First-principles data

clean monoclinic ZrO2(-111) surface, surface Zr atom (bonded to 6 O; 1.4 Å below the surface's top heavy atom; one of 9 alike) by r2SCAN+rVV10 => shortest Zr–O bond length 2.06 angstrom, longest Zr–O bond length 2.16 angstrom